First-principles data

| Formula | Symmetry | System | experimental value | Functional | Remark | Result |
|---|---|---|---|---|---|---|
| tetragonal TiNi$_2$Al | No. 123 | - | - | BEEF-vdW | - | formation energy -0.51 eV/atom |
| hexagonal Hf$_2$InN | No. 194 | - | - | TPSS | doubtful: it includes the strain energy of another functional's geometry | formation energy -1.10 eV/atom |
| Sr2TiPtO6 | P4/mcc | - | - | MACE-MPA-0 (machine-learned potential) | - | volume 12.6 Å³/atom |
| hcp iron | - | spins parallel | Fe (bcc, Im-3m): saturation moment per atom = 2.2 μB (0 K) | DFT (r2SCAN) | doubtful: it relaxed to a cell whose proportions differ from the given one's by over 8% | magnetic moment 2.77 μB/atom |
| monoclinic CsNa$_2$TaSe$_3$O | No. 8 | at 3 GPa | - | hybrid DFT (HSE06) | - | calculated band gap 3.55 eV |
| rhombohedral CuInSn$_2$O$_6$ | No. 146 | - | - | SCAN+rVV10 | - | density of states within about 0.2 eV of the Fermi level 0.736 states/eV per atom |
| cubic PtCuGaAl | No. 216 | - | - | DFT (r2SCAN) | - | density of states within about 0.2 eV of the Fermi level 0.209 states/eV per atom; mean Fermi velocity 11.98 10⁵ m/s |
| monoclinic KAuCdS$_2$ | No. 13 | +1% uniaxial strain along [100] | - | hybrid DFT (HSE06) | - | mean transverse strain -0.322 % |